Calculated properties

Experimentally, bulk ZnGeN2 (Pna21) has a band gap of 3.2 eV. According to GGA-PBE, the (10$\bar{1}$0) facet of zinc germanium nitride in R$\bar{3}$m (4.3 Å thick film) has a theoretical E$_g$ of 0.00 eV.

At the GGA-PBEsol level, a (110) thin film of CaSrPBr (~9 Å thick, indexed on the ordered crystal's axes, outermost Ca replaced by Zn) shows an electronic density of states near the Fermi level (within about 0.2 eV) of 0.531 states/eV per atom.

At the vdW-DF-cx level, the (0001) facet of silver in R$\bar{3}$m (21.3 Å thick film) shows an electronic density of states near the Fermi level (within about 0.2 eV) of 0.296 states/eV per atom.

According to LDA, an atomically thin sheet of HfSSe in P3m1 (layer count 4) (remark: doubtful) has an E$_{vac}$ − E$_{VBM}$ of 5.87 eV.